Within DFT (r2SCAN), ScMg$_{2}$Al (space group #47) is found to have a quadrupole coupling size (Al) of 6.14 MHz and a highest NQR line (Al) of 1.73 MHz.